Computed values

Ga8Rh4Sc3 [Fm-3m, No. 225] by r2SCAN -> interband imaginary permittivity ε″ at 3 eV 11, interband imaginary permittivity ε″ at 5 eV 11
Zn12Mg5Sr2 [R-3m, No. 166] by r2SCAN -> interband imaginary permittivity ε″ at 0.5 eV 158, interband imaginary permittivity ε″ at 0.75 eV 84, interband imaginary permittivity ε″ at 1 eV 57, interband imaginary permittivity ε″ at 1.25 eV 47, interband imaginary permittivity ε″ at 1.5 eV 39, interband imaginary permittivity ε″ at 2 eV 19
ScLaGe3 [P63/mmc, No. 194] by r2SCAN -> interband imaginary permittivity ε″ at 0.5 eV 18, interband imaginary permittivity ε″ at 0.75 eV 16, interband imaginary permittivity ε″ at 1 eV 29, interband imaginary permittivity ε″ at 1.25 eV 27, interband imaginary permittivity ε″ at 1.5 eV 21, interband imaginary permittivity ε″ at 2 eV 19
Ba2PdAuBi2 [P-6m2] by r²SCAN+rVV10 -> interband imaginary permittivity ε″ at 3 eV 8.5, interband imaginary permittivity ε″ at 5 eV 5.9
IrNi3 [C2/m, No. 12] by r2SCAN -> interband imaginary permittivity ε″ at 3 eV 14, interband imaginary permittivity ε″ at 5 eV 5.0
AgRuLa2C [P4/mmm, No. 123] by r2SCAN -> interband imaginary permittivity ε″ at 0.5 eV 16, interband imaginary permittivity ε″ at 0.75 eV 14, interband imaginary permittivity ε″ at 1 eV 23, interband imaginary permittivity ε″ at 1.25 eV 26, interband imaginary permittivity ε″ at 1.5 eV 22, interband imaginary permittivity ε″ at 2 eV 18
GaPt2Sc [Cmcm, No. 63] by r2SCAN -> interband imaginary permittivity ε″ at 0.5 eV 31, interband imaginary permittivity ε″ at 0.75 eV 31, interband imaginary permittivity ε″ at 1 eV 18, interband imaginary permittivity ε″ at 1.25 eV 20, interband imaginary permittivity ε″ at 1.5 eV 25, interband imaginary permittivity ε″ at 2 eV 19
Pt3Ni3Zr2 [Pmmm, No. 47] by r2SCAN -> interband imaginary permittivity ε″ at 3 eV 29, interband imaginary permittivity ε″ at 5 eV 8.0
Zn2PdCa2P3 [P63/mmc, No. 194] by r2SCAN -> interband imaginary permittivity ε″ at 3 eV 13, interband imaginary permittivity ε″ at 5 eV 9.7
Y3Cu4Al7 [C2/m] by r2SCAN -> interband imaginary permittivity ε″ at 0.5 eV 68, interband imaginary permittivity ε″ at 0.75 eV 48, interband imaginary permittivity ε″ at 1 eV 43, interband imaginary permittivity ε″ at 1.25 eV 34, interband imaginary permittivity ε″ at 1.5 eV 29, interband imaginary permittivity ε″ at 2 eV 19
Ga2Ru3Zr [P4/mmm, No. 123] by r2SCAN -> interband imaginary permittivity ε″ at 3 eV 20, interband imaginary permittivity ε″ at 5 eV 10
Nb2RhAu2 [Immm] by r2SCAN -> interband imaginary permittivity ε″ at 3 eV 18, interband imaginary permittivity ε″ at 5 eV 12